Computed values

orthorhombic Ba₂BeBi₂ (Ibam) was studied in r²SCAN+rVV10, where its total magnetic moment per atom equals 0.0 μ_B/atom.
orthorhombic ZrAl₄ (Cmmm) was studied in r2SCAN, where its total magnetic moment per atom equals 0.0 μ_B/atom.
Within r2SCAN, tetragonal GdRh₂B₂C (I4/mmm) (remark: the magnetic order is undecided) is found to have a total magnetic moment per atom of 1.2 μ_B/atom.
half-Heusler NbCoSb (F-43m) was studied in r2SCAN, where its total magnetic moment per atom equals 0.3 μ_B/atom.